With r2SCAN meta-GGA, we obtain for Si(Ga) (5-fold site) in ScPdGa4 (P21/m, monoclinic) (1 in 16) a unit-cell edge length a of 4.111 Å, a unit cell dimension b of 6.617 Å, a c-axis length of 7.753 Å, a ⟨d⟩ from the doped site to its 5 NNs of 2.524 Å and a volume change per atom of -0.555 %.
With DFT-LDA, we obtain for a MgZn2Al2(100) slab (I4/mmm, tetragonal) (5.8 Å film) (remark: doubtful: it includes the strain energy of another functional's geometry) a surface energy of 1.2 J m-2.
Calculations on a PdNiIn3(10-10) slab (P-3m1, trigonal) (11.5 Å film) with DFT-LDA yield a DOS within ~0.2 eV of EF of 0.464 states/eV per atom.
Calculations on a neutral Al-on-Zr antisite (site 5 of 5) in Zr12AgAl3 (P4/mmm) (32-atom cell) with r2SCAN meta-GGA yield a DOS within ~0.4 eV of EF of 0.912 states/eV per atom.
Calculations on a KGeTe3(001) slab (P-1, triclinic) (19.6 Å film) with HSE06 hybrid DFT yield a surface energy of 0.3 J m-2.
Calculations on a La3Pt2Cu4(001) slab (C2/m, monoclinic) (8.0 Å film) with HSE06 hybrid DFT (remark: doubtful: it includes the strain energy of another functional's geometry) yield a surface energy of 0.9 J m-2.
Calculations on V(Cr)^0 in SrAgCrSe3 (P21/m, monoclinic) (24-atom cell) with PBEsol+DMFT yield a largest persistent d-electron local moment in the paramagnet of 3.237 μB and a max. d-shell μ_inst of 3.455 μB.
With r2SCAN+rVV10, we obtain for a Fe2Nb2O7(110) slab (C2/m, monoclinic) (10.0 Å film) a largest atomic spin magnetic moment of 3.521 μB.